Ag$_{1.5}$Cu$_{0.5}$O (Pn$\bar{3}$m), randomly substituted solid solution by HSE06 hybrid DFT => computed band gap 1.19 eV
1H-CaAlSi, (0001) slab, terminated by AlSi over Ca by r2SCAN meta-GGA => work function 4.56 eV
Cu$_{2}$ZnSn$_{0.5}$Ge$_{0.5}$S$_{4}$ (Pmn2$_{1}$), randomly substituted solid solution by r2SCAN meta-GGA => mixing energy 3.7 meV/atom, interaction parameter 0.119 eV per shared site, density 4.51 g/cm³, volume above Vegard's law 0.1 %
orthorhombic CaY$_{2}$O$_{4}$ (Pnma), (001) slab, terminated by O over O and Ca, from the bulk band edges by r2SCAN meta-GGA => ionization potential 6.08 eV